Simulation summary

Compound  Case  Method  Remark  Log10 of the rate constant of crossing the barrier in s⁻¹ (from the adsorbed state, 300 °C)  Log10 of the rate constant of crossing the barrier in s⁻¹ (from the adsorbed state, 400 °C)
α-cristobalite SiO2(101) surface with 4.9 single silanol groups/nm²  reaction O-TaCl2(OH)2* + H2O → O-TaCl(OH)3* + HCl (co-reactant's ligand exchange; following O-H* + TaCl5 → O-TaCl4* + HCl and then O-TaCl4* + H2O → O-TaCl3(OH)* + HCl and then O-TaCl3(OH)* + H2O → O-TaCl2(OH)2* + HCl; the grafted Ta is bonded to one O and one OH of the surface), 1.63 nm² cell  transition-state theory on RPBE//r2SCAN+rVV10  r2SCAN+rVV10 missed its lab check on barriers; the products lie above the transition state; the saddle may be that of another motion  10.0  10.5